Simulation summary

Task: estimate the DFT-LDA result for InBi [P4/nmm] (+1% uniaxial strain along [110]) (remark: doubtful: the k-mesh, or the interpolation on it, may be too coarse).
Answer: density of states within about 0.2 eV of the Fermi level 0.271 states/eV per atom and mean Fermi velocity 5.919 10⁵ m/s

Task: estimate the r2SCAN meta-GGA result for orthorhombic La<sub>2</sub>NiLiSn<sub>4</sub> [No. 38].
Answer: density of states within about 0.2 eV of the Fermi level 0.341 states/eV per atom

Task: estimate the HSE06 hybrid DFT result for tetragonal Ce<sub>3</sub>Ni<sub>2</sub>B<sub>2</sub>N<sub>3</sub> [No. 139] (biaxially strained by +0.5% in the (001) plane).
Answer: density of states within about 0.2 eV of the Fermi level 0.548 states/eV per atom

Task: estimate the DFT (PBEsol) result for tetragonal Sr<sub>4</sub>CaZn [No. 123] (-3.6% biaxial strain in (001), no Poisson relaxation).
Answer: density of states within about 0.2 eV of the Fermi level 1.062 states/eV per atom, energy relative to the unstrained cell 13.69 meV/atom and mean in-plane stress, positive in tension -1.605 GPa

Q: What does optB88-vdW give for TiMn2Ga5 [I4/mmm]?
A: The density of states within about 0.2 eV of the Fermi level is 0.387 states/eV per atom, the spin polarisation near the Fermi level is -6.75 % and the largest spin moment on one atom is 2.638 μB.

Q: What does DFT (PBEsol) give for orthorhombic Ge<sub>7</sub>C [No. 25] (biaxially strained by +2% in the (010) plane)?
A: The density of states within about 0.2 eV of the Fermi level is 0.086 states/eV per atom, the energy relative to the unstrained cell is 8.221 meV/atom and the mean in-plane stress, positive in tension is 3.339 GPa.

Task: estimate the SCAN+rVV10 result for monoclinic Co<sub>4</sub>Ni<sub>3</sub>Ir [No. 10].
Answer: density of states within about 0.2 eV of the Fermi level 0.802 states/eV per atom, spin polarisation near the Fermi level -51.81 % and largest spin moment on one atom 2.001 μB

Q: What does DFT-LDA give for tetragonal CuGe<sub>4</sub>Se<sub>3</sub>Te<sub>2</sub> [No. 107] (at 1 gigapascals)?
A: The density of states within about 0.2 eV of the Fermi level is 0.419 states/eV per atom.

Task: estimate the MS0 result for tetragonal AgPd<sub>5</sub>AlGa [No. 107].
Answer: density of states within about 0.2 eV of the Fermi level 0.363 states/eV per atom

Task: estimate the rev-vdW-DF2 result for monoclinic Hf<sub>2</sub>ZrSe<sub>4</sub>Te<sub>2</sub> [No. 8] (at 6 gigapascals).
Answer: density of states within about 0.2 eV of the Fermi level 0.253 states/eV per atom

Task: estimate the DFT-LDA result for hexagonal SrIr<sub>3</sub>Zn<sub>2</sub> [No. 191].
Answer: density of states within about 0.2 eV of the Fermi level 1.126 states/eV per atom

Q: What does r2SCAN-L give for orthorhombic CuAu<sub>2</sub>Sb [No. 47] (remark: doubtful)?
A: The density of states within about 0.2 eV of the Fermi level is 0.383 states/eV per atom and the mean Fermi velocity is 9.483 10⁵ m/s.

Task: estimate the r2SCAN meta-GGA result for tetragonal BaMgCu [No. 129] (biaxially strained by +1% in the (001) plane).
Answer: density of states within about 0.2 eV of the Fermi level 0.744 states/eV per atom and mean in-plane stress, positive in tension 0.217 GPa

Q: What does r2SCAN-L give for monoclinic PdCu<sub>3</sub>Au [No. 8]?
A: The density of states within about 0.2 eV of the Fermi level is 0.319 states/eV per atom.

Task: estimate the AM05 result for Ba2Sr2Zn [I4/mmm].
Answer: density of states within about 0.2 eV of the Fermi level 0.970 states/eV per atom

Task: estimate the DFT (PBEsol) result for Ni2CuIn5 [Imm2] (at 4 GPa).
Answer: density of states within about 0.2 eV of the Fermi level 0.428 states/eV per atom

Task: estimate the r2SCAN meta-GGA result for cubic TaW<sub>2</sub>Pt [No. 225].
Answer: density of states within about 0.2 eV of the Fermi level 1.214 states/eV per atom and mean Fermi velocity 2.645 10⁵ m/s

Q: What does r2SCAN+rVV10 give for rhombohedral Nb<sub>2</sub>GeSe<sub>2</sub> [No. 166] (uniaxial strain ε = -3.6% along [1-100]) (remark: doubtful: the average over energy may be far from the value at the Fermi level itself, and can even change the other way)?
A: The density of states within about 0.2 eV of the Fermi level is 0.506 states/eV per atom.

Q: What does r2SCAN meta-GGA give for orthorhombic LiMgLa<sub>2</sub>Ru<sub>2</sub>Si<sub>4</sub> [No. 21] (+3% biaxial strain in (001), no Poisson relaxation)?
A: The density of states within about 0.2 eV of the Fermi level is 0.737 states/eV per atom, the energy relative to the unstrained cell is 22.69 meV/atom and the mean in-plane stress, positive in tension is 6.033 GPa.

Task: estimate the AM05 result for hexagonal VPb<sub>2</sub> [No. 180] (remark: not the ground state).
Answer: density of states within about 0.2 eV of the Fermi level 1.458 states/eV per atom, spin polarisation near the Fermi level 37.70 % and largest spin moment on one atom 2.470 μB

Task: estimate the r2SCAN meta-GGA result for MnCr2Co5 [Cmmm].
Answer: density of states within about 0.2 eV of the Fermi level 0.965 states/eV per atom, shear modulus (Hill average) 175.7 GPa, Young's modulus (Hill average) 439.6 GPa, Poisson's ratio (Hill average) 0.251, longitudinal speed of sound in a polycrystal 7.587 km/s and transverse speed of sound in a polycrystal 4.376 km/s

Q: What does r2SCAN+rVV10 give for VSeTe [P3m1]?
A: The density of states within about 0.2 eV of the Fermi level is 0.625 states/eV per atom, the spin polarisation near the Fermi level is 76.69 % and the largest spin moment on one atom is 1.495 μB.

Q: What does r2SCAN+D3(BJ) give for trigonal SnV<sub>2</sub>S<sub>5</sub>Te [No. 156] (+1.5% biaxial strain in (0001), no Poisson relaxation)?
A: The density of states within about 0.2 eV of the Fermi level is 0.168 states/eV per atom, the spin polarisation near the Fermi level is 80.31 %, the largest spin moment on one atom is 1.310 μB, the energy relative to the unstrained cell is 5.550 meV/atom and the mean in-plane stress, positive in tension is 2.866 GPa.

Q: What does r2SCAN meta-GGA give for orthorhombic MnPtCo<sub>3</sub>Ni<sub>3</sub> [No. 38]?
A: The density of states within about 0.2 eV of the Fermi level is 0.727 states/eV per atom, the spin polarisation near the Fermi level is -59.87 % and the largest spin moment on one atom is 3.522 μB.

Task: estimate the DFT (PBEsol) result for rhombohedral La<sub>2</sub>Co<sub>2</sub>Pb [No. 166].
Answer: density of states within about 0.2 eV of the Fermi level 1.023 states/eV per atom

Q: What does DFT (PBEsol) give for Ba2Pb2As2O [I4/mmm] (on the lattice of Ba2Ca2As2O)?
A: The density of states within about 0.2 eV of the Fermi level is 0.141 states/eV per atom.

Task: estimate the optB88-vdW result for orthorhombic Pd<sub>4</sub>NiCuSn<sub>2</sub> [No. 47] (shear strain of +3% between the [010] and [001] directions).
Answer: density of states within about 0.2 eV of the Fermi level 0.417 states/eV per atom

Task: estimate the DFT (PBEsol) result for rhombohedral Sc<sub>3</sub>Co<sub>4</sub>Cu [No. 166].
Answer: density of states within about 0.2 eV of the Fermi level 0.792 states/eV per atom

Q: What does r2SCAN meta-GGA give for LuYTl6 [P4/mmm] (+4.5% shear strain between [100] and [001])?
A: The density of states within about 0.2 eV of the Fermi level is 0.451 states/eV per atom, the energy relative to the unstrained cell is 3.872 meV/atom and the shear stress is 1.038 GPa.

Q: What does r2SCAN meta-GGA give for orthorhombic Ti<sub>6</sub>CrSb<sub>2</sub> [No. 38] (at 3 gigapascals) (remark: doubtful: the average over energy may be far from the value at the Fermi level itself, and can even change the other way)?
A: The density of states within about 0.2 eV of the Fermi level is 0.993 states/eV per atom.

Q: What does HSE06 hybrid DFT give for Mo2O3 [R-3c] (+2% uniaxial strain along [11-20])?
A: The density of states within about 0.2 eV of the Fermi level is 0.097 states/eV per atom.

Q: What does PBEsol+SOC give for hexagonal Mg<sub>6</sub>MnAs<sub>2</sub> [No. 189]?
A: The density of states within about 0.2 eV of the Fermi level is 0.617 states/eV per atom, the largest spin moment on one atom is 3.398 μB and the largest orbital moment on one atom, in size is 0.031 μB.